First-principles data

Calculations on the nitrogen interstitial in elemental tantalum [Im-3m, No. 229] (lowest-energy site, N coordinated by 6 Ta, N from NH3 with H2 released) with DFT-r2SCAN (remark: this method missed its lab check on heats of solution) yield a solution energy E_sol excluding zero-point energy of -1.95 eV and a ZPE-corrected solution energy of -2.36 eV.
With RPBE//rev-vdW-DF2, we obtain for the formation of MoBr* and NH3* from Mo(NH3)Br* on the Mo/N-terminated (001) facet of β-phase Mo2N an E_a from the adsorbed reactant of 0.48 eV.
With r2SCAN with half a core hole, we obtain for an O atom (neighbours In at 2.11 Å (which has 5 O), In at 2.18 Å (5 O), In at 2.27 Å (6 O), In at 2.27 Å (6 O); 2.71 Å from the defect) at an O vacancy (charge 0; the missing O was bonded to 4 In; nearest metals In at 2.0 Å, In at 2.1 Å, In at 2.3 Å, In at 2.8 Å and In at 3.4 Å) in amorphous-phase In2O3 (remark: such values missed their lab check; a learned potential made the glass; the structure isn't a minimum in HSE06; it may ionize in a larger cell) a defect-induced shift of the same atom's O K-edge onset of -0.96 eV and a change in oxygen K-edge X-ray absorption centroid energy from that of the same atom without the defect of -0.51 eV.
With DFT-r2SCAN, we obtain for tungsten diffusing by the vacancy mechanism in titanium trialuminide [I4/mmm, No. 139] (W on an Al site next to an Al vacancy, the lowest-energy complex having W shifted to Ti's site, μ limits set by elemental references or spontaneous vacancies, other phases excluded) (remark: this method missed its lab check; a lower, disordered structure isn't counted; an upper bound; diffusion in real samples may be far faster) a Ti-rich activation energy for diffusion via equilibrium vacancies of 2.98 eV and an Al-rich activation energy for diffusion via equilibrium vacancies of 3.56 eV.